Within MS2, CoCuNiSi3 in R3m (remark: doubtful: it includes the strain energy of another functional's geometry) is found to have a heat of formation of -0.11 eV/atom.
gallium vanadate in I-4 was studied in r2SCAN, where its strong-absorption onset (α = 10 μm⁻¹) equals 4.019 eV, its power reflection coefficient at 589 nm equals 9.051 %, its real part of the complex refractive index at 589 nm equals 1.861, its imaginary part of the refractive index at 589 nm equals 0.000, its real part of the complex refractive index at 193 nm equals 1.434 and its imaginary part of the refractive index at 193 nm equals 1.357.